DFT results

B3LYP-D4/C-PCM gives the intermediate in the aqueous cleavage of the Si-H bond of SiH(GeH3)(OH)-H (a cluster model of SiGe) by water (3 further explicit waters, in pure water, associative path; at this point: adduct) a Si-H distance (bond to the leaving group) of 1.490 Å. ωB97X-D3(BJ) gives the oxidative addition Rh(CH2CHCH2)(CO)(g) + SiHCl3(g) → RhH(CH2CHCH2)(SiCl3)(CO)(g) (remark: the bond is only partly broken in the product) a Si-H distance (broken bond, in the product) of 1.86 Å, a Si-H Mayer bond order (broken bond, in the product) of 0.36, a Rh-Si distance (new bond in the product) of 2.24 Å, a Rh-Si Mayer bond order (new bond in the product) of 0.92, a Rh-H distance (new bond in the product) of 1.61 Å and a Rh-H Mayer bond order (new bond in the product) of 0.61. ωB97X-D3(BJ) predicts that the gas-phase ligand exchange SiBr4 + SiH(CH3)3 → SiHBr3 + SiBr(CH3)3 has a Si-H distance (new bond in the first product) of 1.47 Å, a Si-H Mayer bond order (new bond in the first product) of 0.94, a Hirshfeld charge on the Si in the first product of 0.28 e, a Si-Br distance (new bond in the second product) of 2.24 Å, a Si-Br Mayer bond order (new bond in the second product) of 1.06 and a Hirshfeld charge on the Si in the second product of 0.37 e. ωB97X-D3(BJ) predicts that the gas-phase oxidative addition RhCp(CO) + SiHCl3 → RhH(SiCl3)Cp(CO) has a Si-H distance (broken bond, in the product) of 2.37 Å, a Si-H Mayer bond order (broken bond, in the product) of 0.11, a Rh-Si distance (new bond in the product) of 2.26 Å, a Rh-Si Mayer bond order (new bond in the product) of 0.95, a Rh-H distance (new bond in the product) of 1.56 Å and a Rh-H Mayer bond order (new bond in the product) of 0.80. B3LYP-D4/C-PCM predicts that the second transition state in the aqueous cleavage of the Si-H bond of SiH2(CH3)-H (a cluster model of hydrogen-rich SiC or SiCO) by OH⁻ (3 further explicit waters, etchant at 1 mol/L, associative path; at this point: Si-H breaks) has a Si-H distance (bond to the leaving group) of 2.523 Å and a magnitude of the imaginary frequency of 163 cm-1. ωB97X-D3(BJ) predicts that the transition state of the gas-phase ligand exchange SiH3N(CH3)2 + Ga(CH3)3 → SiH2(CH3)(N(CH3)2) + GaH(CH3)2 (on the singlet potential energy surface) has a Si-H distance (breaking bond) of 1.65 Å, a Si-H Mayer bond order (breaking bond) of 0.46, a Ga-C distance (breaking bond) of 2.12 Å, a Ga-C Mayer bond order (breaking bond) of 0.61, a Si-C distance (forming bond) of 2.32 Å and a Si-C Mayer bond order (forming bond) of 0.49. B3LYP-D4/C-PCM predicts that the intermediate in the aqueous oxidation of the Si-H bond of Si(OH)3-H by ClO⁻ (3 further explicit waters, etchant at 1 mol/L, multistep oxidation; at this point: adduct) has a Si-H distance (bond to the leaving group) of 1.489 Å. B3LYP-D4/C-PCM predicts that the second transition state in the aqueous cleavage of the Si-H bond of Si(CH3)3-H (a cluster model of hydrogen-rich SiC or SiCO) by F⁻ (3 further explicit waters, etchant at 1 mol/L, associative path; at this point: Si-H breaks) has a Si-H distance (bond to the leaving group) of 2.451 Å and a magnitude of the imaginary frequency of 225 cm-1.